Simulation summary

Task: estimate the r2SCAN on HSE06 geometries result for Zn<sub>Y</sub> in cubic Y<sub>2</sub>O<sub>3</sub> (Ia-3) (charge 0, spin 1/2, on the Y site with 6 O at a mean 2.28 Å, about C1 symmetry, nucleus: Y with 6 O at 2.22 to 2.33 Å, 2.33 Å from the atom with the most spin) (remark: a lower, rearranged state exists; the isotropic part lacks core polarization).
Answer: isotropic HFCC of ⁸⁹Y 6.26 MHz and ⁸⁹Y dipolar hyperfine coupling constant T (A∥ = A<sub>iso</sub> + 2T) -0.17 MHz